First-principles data

We ran PBEsol on HSE06 geometries on Ca on Hf's site next to W on Hf's site in monoclinic HfO2 [P21/c] (charge +1, spin 1/2, about C1 symmetry, nucleus: Hf with 7 O at 2.04 to 2.20 Å, 2.09 Å from the atom with the most spin) (remark: this charge is never the stable one) and found that its Voronoi spin population of the atom is -0.014 electrons.